{"compound": "HfCrP", "system": "(001)-oriented slab, ~8 Å thick, outermost Hf replaced by Nb", "method": "DFT (r2SCAN)", "remark": "doubtful", "net spin moment [μB/atom]": 0.04}
{"compound": "Ag3In", "space_group": "C2/m", "system": "neutral V(Ag) (site 1 of 3), in the indium-rich limit, using a cell of 32 atoms", "method": "hybrid DFT (HSE06)", "remark": "doubtful: it includes the strain energy of another functional's geometry", "formation energy [eV]": 0.60}
{"compound": "HfPd5In4", "space_group": "P4/mmm", "system": "(110) surface, 4.7 Å film", "method": "DFT (r2SCAN)", "specific surface energy [J m⁻²]": 0.98}
{"compound": "Cu2Cr3SbS8", "space_group": "R-3m", "system": "neutral S(i), 28-atom supercell", "method": "r2SCAN+rVV10", "D(E) averaged from about 0.4 eV below to about 0.4 eV above EF [states/eV per atom]": 0.110, "spin polarisation near the Fermi level [%]": -3.43, "total spin moment ms of the cell [μ_B]": 16, "largest atomic spin magnetic moment [μ_B]": 2.821}
{"compound": "wolframite-type MgMoO4", "space_group": "P2/c", "system": "Sc substituting for Mo, 1 in 4", "method": "SCAN+rVV10", "total spin moment ms of the cell [μ_B]": 3, "largest atomic spin magnetic moment [μ_B]": 0.708}
{"compound": "V5W4Cr", "space_group": "P4/mmm", "system": "(101) facet, film thickness 11.8 Å", "method": "vdW-DF-cx", "work function [eV]": 3.43}
{"compound": "Sc6PTe3Se2", "space_group": "C2/m", "method": "HSEsol", "D(E) averaged from about 0.4 eV below to about 0.4 eV above EF [states/eV per atom]": 0.336}
{"compound": "PuPt2", "space_group": "Fd-3m", "system": "Co substituting for Pt, 1 in 16", "method": "BEEF-vdW", "remark": "doubtful: it includes the strain energy of another functional's geometry", "substitution energy E_sub [eV]": 0.93}